GaSb (F-43m) with C replacing 1.56% of the Sb atoms (2.7×10²⁰ cm⁻³), neutral dopant superlattice, r2SCAN+rVV10 cell parameters of the undoped host by r2SCAN (remark: the same calculation in HSE06 missed its lab check) -> SOC-induced change in optical effective mass (undoped host, rigid bands, same hole concentration) 24 %
CdSe:In (wurtzite, P6₃mc) with In replacing 1.39% of the Cd atoms (2.4×10²⁰ cm⁻³), neutral dopant superlattice, r2SCAN+rVV10 cell parameters of the undoped host by r2SCAN (remark: the same calculation in HSE06 missed its lab check) -> change in the electron optical mass on including SOC (rigid bands of the undoped host filled with as many electrons) 0.0 %
ZnO (P63mc) with As on 1.39% of the Zn sites (5.9×10²⁰ cm⁻³), periodic array of neutral dopants, at the undoped r2SCAN lattice, site symmetry m by r2SCAN (remark: the same calculation in HSE06 missed its lab check; another form is close in energy, and other methods may prefer it) -> change in the electron optical mass on including SOC (rigid bands of the undoped host filled with as many electrons) 0.0 %
F-43m phase of SiGe with Be-for-Ge substitution at 6.25% of the Ge positions (doping level 1.5×10²¹ cm⁻³), chemically ordered alloy, periodic neutral impurities, r2SCAN lattice of the undoped host by r2SCAN (remark: the same calculation in HSE06 missed its lab check) -> SOC-induced change in optical effective mass (undoped host, rigid bands, same hole concentration) 3 %